Calculated properties

With HSE06, we obtain for the (11-20) surface of Cs2K2CdP2 in R-3m (8.6 Å film) a mean nearest-neighbour (NN) spacing of 2.960 Å, a z<sub>max</sub> − z<sub>min</sub> of the slab's atomic positions of 6.497 Å and a min. internuclear distance of 2.397 Å.

Calculations on Br replacing Te (Br<sub>Te</sub>) in Cd<sub>4</sub>S<sub>3</sub>Te in Cm (1/4 substitution) with HSE06 yield a ΔE<sub>sub</sub> of 0.38 eV.

Calculations on ScRuC<sub>2</sub> in P4/nmm with r2SCAN yield a volume of 11.7 A^3/atom.

Calculations on a neutral native Ba interstitial (Ba<sub>i</sub>) in Ba<sub>2</sub>Pt<sub>6</sub>AlP in R-3m (cell size N<sub>atoms</sub> = 30) with r2SCAN yield an electronic DOS in a window of about ±0.4 eV centered on the Fermi energy of 0.305 states/eV per atom.